DFT results

Nb3B3C [#63], r2SCAN structure, axes c < a < b
functional: PBEsol
product ρλ of resistivity and mean free path (constant mean free path, along a): 12.6 ×10⁻¹⁶ Ω m²
product ρλ of resistivity and mean free path (constant mean free path, along b): 38.0 ×10⁻¹⁶ Ω m²
product ρλ of resistivity and mean free path (constant mean free path, along c): 13.4 ×10⁻¹⁶ Ω m²
product ρλ of resistivity and mean free path (constant mean free path, from the conductivity's mean over directions): 16.6 ×10⁻¹⁶ Ω m²

CaPtGe [#62], r2SCAN structure, axes b < a < c
functional: PBEsol
product ρλ of resistivity and mean free path (constant mean free path, along a): 23.8 ×10⁻¹⁶ Ω m²
product ρλ of resistivity and mean free path (constant mean free path, along b): 14.0 ×10⁻¹⁶ Ω m²
product ρλ of resistivity and mean free path (constant mean free path, along c): 17.0 ×10⁻¹⁶ Ω m²
product ρλ of resistivity and mean free path (constant mean free path, from the conductivity's mean over directions): 17.4 ×10⁻¹⁶ Ω m²

columbium
functional: TASK
remark: not checked against measurements
product ρλ of resistivity and mean free path (constant mean free path): 3.96 ×10⁻¹⁶ Ω m²

Rh2As [Fm-3m], r2SCAN structure
functional: r2SCAN+SOC
product ρλ of resistivity and mean free path (constant mean free path): 10.4 ×10⁻¹⁶ Ω m²

scandium monogermanide [#63]
functional: PBEsol
remark: not checked against measurements
product ρλ of resistivity and mean free path (constant mean free path, along a): 48.5 ×10⁻¹⁶ Ω m²
product ρλ of resistivity and mean free path (constant mean free path, along b): 28.3 ×10⁻¹⁶ Ω m²
product ρλ of resistivity and mean free path (constant mean free path, along c): 7.24 ×10⁻¹⁶ Ω m²
product ρλ of resistivity and mean free path (constant mean free path, averaged over directions): 15.5 ×10⁻¹⁶ Ω m²

CaPd5 [#191]
functional: LAK
remark: not checked against measurements
product ρλ of resistivity and mean free path (constant mean free path, along a): 12.7 ×10⁻¹⁶ Ω m²
product ρλ of resistivity and mean free path (constant mean free path, along c): 6.89 ×10⁻¹⁶ Ω m²
product ρλ of resistivity and mean free path (constant mean free path, averaged over directions): 9.90 ×10⁻¹⁶ Ω m²

rock-salt LuS [Fm-3m]
functional: HSE06
remark: not checked against measurements
product ρλ of resistivity and mean free path (constant mean free path): 9.39 ×10⁻¹⁶ Ω m²

Li2PdAl [#216]
functional: HSE06
remark: not checked against measurements
product ρλ of resistivity and mean free path (constant mean free path): 8.18 ×10⁻¹⁶ Ω m²

MgAg2Zn [#225]
functional: RPBE
remark: not checked against measurements
product ρλ of resistivity and mean free path (constant mean free path): 9.14 ×10⁻¹⁶ Ω m²

LaCu4P3 [#129], r2SCAN structure
functional: r2SCAN+SOC
product ρλ of resistivity and mean free path (constant mean free path, along a): 31.3 ×10⁻¹⁶ Ω m²
product ρλ of resistivity and mean free path (constant mean free path, along c): 39.3 ×10⁻¹⁶ Ω m²
product ρλ of resistivity and mean free path (constant mean free path, from the conductivity's mean over directions): 33.6 ×10⁻¹⁶ Ω m²

ZrCoP [Pnma], r2SCAN structure, axes b < a < c
functional: HSE06
remark: its Fermi surface is small, so slight doping could change this greatly
product ρλ of resistivity and mean free path (constant mean free path, along a): 224 ×10⁻¹⁶ Ω m²
product ρλ of resistivity and mean free path (constant mean free path, along b): 104 ×10⁻¹⁶ Ω m²
product ρλ of resistivity and mean free path (constant mean free path, along c): 184 ×10⁻¹⁶ Ω m²
product ρλ of resistivity and mean free path (constant mean free path, from the conductivity's mean over directions): 154 ×10⁻¹⁶ Ω m²

half-Heusler MgCuSn, r2SCAN structure
functional: r2SCAN+SOC
product ρλ of resistivity and mean free path (constant mean free path): 10.9 ×10⁻¹⁶ Ω m²

SrMg [Pm-3m], r2SCAN structure
functional: r2SCAN+SOC
product ρλ of resistivity and mean free path (constant mean free path): 14.3 ×10⁻¹⁶ Ω m²

V2GaC [P63/mmc]
functional: LAK
remark: not checked against measurements
product ρλ of resistivity and mean free path (constant mean free path, along a): 9.75 ×10⁻¹⁶ Ω m²
product ρλ of resistivity and mean free path (constant mean free path, along c): 21.1 ×10⁻¹⁶ Ω m²
product ρλ of resistivity and mean free path (constant mean free path, averaged over directions): 11.9 ×10⁻¹⁶ Ω m²

Fe3C-type Pd3Si, r2SCAN structure, axes c < a < b
functional: r2SCAN+SOC
product ρλ of resistivity and mean free path (constant mean free path, along a): 32.9 ×10⁻¹⁶ Ω m²
product ρλ of resistivity and mean free path (constant mean free path, along b): 27.9 ×10⁻¹⁶ Ω m²
product ρλ of resistivity and mean free path (constant mean free path, along c): 35.6 ×10⁻¹⁶ Ω m²
product ρλ of resistivity and mean free path (constant mean free path, from the conductivity's mean over directions): 31.8 ×10⁻¹⁶ Ω m²

K2SnBi [#57], r2SCAN structure, axes c < a < b
functional: r²SCAN
remark: without dispersion, so weakly bound layers or chains may lie too far apart
product ρλ of resistivity and mean free path (constant mean free path, along a): 648 ×10⁻¹⁶ Ω m²
product ρλ of resistivity and mean free path (constant mean free path, along b): 417 ×10⁻¹⁶ Ω m²
product ρλ of resistivity and mean free path (constant mean free path, along c): 31.0 ×10⁻¹⁶ Ω m²
product ρλ of resistivity and mean free path (constant mean free path, from the conductivity's mean over directions): 82.9 ×10⁻¹⁶ Ω m²